First-principles data

F7 H1 Rb2 Ti1 (P2_1/m) / r²SCAN / fluorine 2p occupation number per atom: 5.6 / occupied F 2p band center relative to the valence band maximum: -1.15 eV